First-principles data

AM05 gives Cs3MoO3Br3 (R3) (remark: doubtful) a hole mass (harmonic mean over directions) of 1.737 m_e.